DFT-HSE06 predicts that the radium cerium protactinium oxide Ra₂CePaO₆ [No. 12] has a calculated band gap of 2.99 eV.

DFT-HSE06 gives BaAlH5 [Pna21] a calculated band gap of 3.65 eV.

DFT-HSE06 predicts that Al₂SeS₂ [No. 12] has a calculated band gap of 2.04 eV.

DD-r2SCANH with spin-orbit coupling gives CsLaS2 [R-3m] a calculated band gap of 4.03 eV.

HSEsol predicts that Al2SbAs [P-4m2] has a calculated band gap of 1.28 eV.

DFT-r2SCAN predicts that Ta3Cr3BP2 [P-62m] has a calculated band gap of 0.00 eV.

DFT-HSE06 predicts that YAuO2(SeO4) [P-1] has a calculated band gap of 3.11 eV.

GW (G₀W₀@r2SCAN) predicts that the cesium silver vanadium sulfide Cs₂AgVS₄ [No. 70] (start: r²SCAN) has a calculated band gap of 2.96 eV.

HSE06 with spin-orbit coupling predicts that half-Heusler LiZnAs [F-43m] has a calculated band gap of 1.53 eV. Measurements on it find a band gap of 1.51 eV.

DFT-HSE06 gives NaNbTeO₆ [No. 146] a calculated band gap of 3.66 eV.

DFT-HSE06 gives α-PbO2-type CaCl₂ a calculated band gap of 7.17 eV. As measured, CaCl2 (Pnnm) has a band gap of 10.5 eV (single crystal, XPS and quantum yield).

DFT-HSE06 gives the lithium beryllium zinc arsenide Li₃BeZn₂As₃ [No. 156] a calculated band gap of 1.57 eV.